First-principles data

We ran DFT-PBE on Fe6AlSi [P4/mmm] and found that its maximum local moment m_max is 2.52 μ_B, its saturation magnetisation μ_0M_s is 1.40 T, its modulus of the electron spin polarization P(EF) is 37 % and its min(E_non-FM) − EFM is 36 meV per magnetic atom. In experiments on Fe3Al0.5Si0.5 (alloy, Fm-3m), the saturation moment per atom is 1.18 μB (spontaneous magnetisation at 300 K, vibrating sample magnetometer). When Ba2CuO2Cl2 [I4/mmm] is calculated with r2SCAN+rVV10, the maximum local moment m_max is 0.50 μ_B and the saturation magnetisation μ_0M_s is 0.00 T.